Calculated properties

PBEsol gives Zr2GeC MAX phase (No. 194) (+2.25% (0001) biaxial strain) a density of states within about 0.2 eV of the Fermi level of 0.376 states/eV per atom, an energy relative to the unstrained cell of 13.56 meV/atom and a mean in-plane stress, positive in tension of 5.888 GPa.

GFN1-xTB (tight binding) gives VWMo2Se8 (Imm2) (remark: doubtful: it relaxed to a cell whose proportions differ from the given one's by over 8%) a computed band gap of 0.00 eV.

PBEsol predicts that CrIrPd6 (No. 123) (remark: doubtful) has a magnetic moment of 0.23 μB per atom.

vdW-DF2 predicts that Zr8Ir5RhPd2 (Cm) has a density of states within about 0.4 eV of the Fermi level of 0.692 states/eV per atom.

r²SCAN predicts that ordered Rb0.25Li0.75GaH (No. 6) has a volume of 18.3 Å³ per atom.

r²SCAN gives ordered Ti2In0.5Ga0.5C (No. 166) a density of states within about 0.2 eV of the Fermi level of 0.320 states/eV per atom.

PBEsol gives PdPt3Si8 (Pm-3m) (remark: doubtful) a refractive index at 589 nm of 3.657 and a refractive index at 193 nm of 2.133.

SOGGA gives Mn3Ni5 (No. 65) (-2% strain applied along the [010] axis) a computed band gap of 0.00 eV.

r2SCAN+D3(BJ)-ATM predicts that Sc3TiSn2N2 (P3m1) (-1.6% biaxial strain in the (0001) plane) has a volume of 15.7 Å³ per atom.

PBEsol predicts that Ga7P5Sb2 (R3m) (+0.75% biaxial strain in the (10-10) plane) has a lattice constant a of 3.969 Å, a lattice constant c of 68.95 Å, a density of 4.662 g/cm³, a mean distance to the nearest neighbour of 2.395 Å, a shortest distance from P to its first shell of neighbours of 2.347 Å and a longest distance from P to its first shell of neighbours of 2.419 Å.

PBEsol predicts that Cr7Ge (No. 200) has a Poisson's ratio (Hill average) of 0.305, a longitudinal speed of sound in a polycrystal of 7.276 km/s, a transverse speed of sound in a polycrystal of 3.857 km/s and an elastic Debye temperature of 568.6 K.

PBEsol gives CsKHgPb (No. 40) a transverse speed of sound in a polycrystal of 0.944 km/s and an elastic Debye temperature of 90.54 K.